Calculated properties

| compound | space group | system | method | remark | result |
|---|---|---|---|---|---|
| HgScAu | No. 189 | - | HSE06 hybrid DFT | - | single-crystal elastic constant C33 106.4 GPa; single-crystal elastic constant C44 37.49 GPa; ν<sub>VRH</sub> 0.343; v<sub>L</sub> (polycrystal) 3.477 km s⁻¹; transverse sound velocity v<sub>t</sub> of the polycrystalline aggregate 1.702 km s⁻¹; θ<sub>D</sub> from the mean sound velocity 209.1 K |
| ZrSnPt<sub>3</sub>Se<sub>10</sub> | No. 156 | - | r2SCAN+D3(BJ) | - | atomic volume 22.8 Å^3/atom |
| ScPd<sub>6</sub>In<sub>2</sub> | No. 189 | - | PET-MAD-S 1.6 (machine-learned potential) | - | atomic volume 16.7 Å^3/atom |
| Sc<sub>3</sub>HfCo<sub>4</sub> | No. 47 | (001) biaxial strain, ε<sub>∥</sub> = +1.5%, ε<sub>⊥</sub> = 0 | DFT (PBEsol) | - | electronic DOS in a window of about ±0.2 eV centered on the Fermi energy 0.499 states/eV per atom; spin polarisation in the vicinity of the Fermi level 37.09 %; largest local spin magnetic moment μ<sub>spin</sub> 0.534 μ_B; ΔE vs. the undeformed cell 5.868 meV/atom; average in-plane stress (tensile positive) 4.494 GPa |
| In<sub>2</sub>GaAl<sub>2</sub>Sb<sub>5</sub> | No. 119 | - | DFT (PBEsol) | doubtful: the gap is so narrow that the bands may be inverted | direction-averaged hole mass m<sub>h</sub> (harmonic mean) 0.058 m0 |
| MnPt9Au2 | P4/mmm | -1.5% biaxial strain in the (100) plane | MACE-MPA-0 (machine-learned potential) | - | atomic volume 15.7 Å^3/atom |
| MgCd2F6 | P-31m | - | DFT-LDA | doubtful: it relaxed to a cell whose proportions differ from the given one's by over 8% | conduction-band effective mass 0.43 m0 |
| Ti<sub>4</sub>VGe<sub>3</sub> | No. 140 | uniaxial [110] strain of +2.4% | DFT (PBEsol) | - | electronic DOS in a window of about ±0.4 eV centered on the Fermi energy 0.893 states/eV per atom; ΔE vs. the undeformed cell 7.232 meV/atom; stress along the uniaxial loading direction (positive for tension) 6.438 GPa |